First-principles data

With r2SCAN meta-GGA, we obtain for hydrogen interstitial in a-InGaZnO4 (q = -1, O–H group with O–Zn = 1.98, 2.14 Å, O–In = 2.36 Å, H···O = 2.44 Å to the next O) (remark: a learned potential made the glass; this method's wavenumbers just missed their lab check) a harmonic O–H stretch wavenumber of 3728 cm-1, a length of the O–H bond of 0.967 Å and a Bader charge of H of 0.57 e.